| Crystal | Symmetry | System | Method | Remark | Machine-learned force field (MLFF) energy of side-by-side N2 dissociation products at MLFF-optimized geometries [eV] |
|---|---|---|---|---|---|
| TaPd24Cu2Zn10Al11 | P-3m1 | (11-20) surface | PET-MAD, on structures that it relaxed and DFT didn't | on the TaPd12Cu2Zn4Al5 side of (11−20), next to Al, Pd, Ta and Zn | -1.26 |
| C14 MgCo2 | P63/mmc | (10-10) surface | PET-MAD, on structures that it relaxed and DFT didn't | on (10−10), next to Co and Mg | -1.73 |